Simulation summary

ωB97M-V//ωB97X-D3(BJ) predicts that gaseous TiCl2(OSiMe3) (name: dichloro(trimethylsiloxo)titanium) (remark: not checked against measurements) has an adiabatic ionization energy (the cation is rearranged) of 7.74 eV.
CCSD(T)//ωB97X-D3(BJ) gives gaseous CF3CHF (name: 1,2,2,2-tetrafluoroethyl radical) an adiabatic ionization energy of 9.62 eV and an adiabatic electron affinity of 1.48 eV.
r2SCAN-D4//ωB97X-D3(BJ) gives gaseous OsOCl (name: chlorooxoosmium) (remark: not checked against measurements; a ground state's spin is unsure) an adiabatic ionization energy of 9.16 eV.
ωB97M-V//ωB97X-D3(BJ) gives gaseous SiH2(hmds) (name: (bis(trimethylsilyl)amido)dihydridosilicon) (remark: not checked against measurements) an adiabatic ionization energy of 5.90 eV.
r2SCAN-D4//ωB97X-D3(BJ) predicts that gaseous TiCl3(OiPr) (name: trichloro(isopropoxo)titanium) (remark: not checked against measurements; the ion is at best metastable) has an adiabatic ionization energy of 9.86 eV.
ωB97M-V//ωB97X-D3(BJ) gives gaseous NbEtCl3 (name: trichloro(ethyl)niobium) (remark: not checked against measurements) an adiabatic ionization energy of 7.34 eV.
ωB97M-V//ωB97X-D3(BJ) predicts that gaseous GeCl3(OSiH3) (name: trichloro(siloxy)germane) (remark: not checked against measurements; the ion is at best metastable) has an adiabatic ionization energy of 10.51 eV.
ωB97M-V//ωB97X-D3(BJ) predicts that gaseous SiCl(NMe3) (name: chloro(trimethylamine)silicon) (remark: not checked against measurements) has an adiabatic ionization energy of 5.67 eV.
ωB97M-V//ωB97X-D3(BJ) gives gaseous SiFI2 (name: fluorodiiodosilyl radical) an adiabatic ionization energy of 7.52 eV.
r2SCAN-D4//ωB97X-D3(BJ) gives gaseous CH3CF2CH3 (name: 2,2-difluoropropane) an adiabatic ionization energy of 10.75 eV.
ωB97M-V//ωB97X-D3(BJ) gives gaseous Co(CO)2(NCMe) (name: (acetonitrile)dicarbonylcobalt) (remark: not checked against measurements) an adiabatic ionization energy of 5.45 eV.
CCSD(T)//ωB97X-D3(BJ) gives gaseous AlCl3(AsH3) (name: (arsine)trichloroaluminium) (remark: not checked against measurements; DFT may falsely share the charge between the ion's pieces) an adiabatic ionization energy (the cation is in loosely held pieces) of 9.82 eV.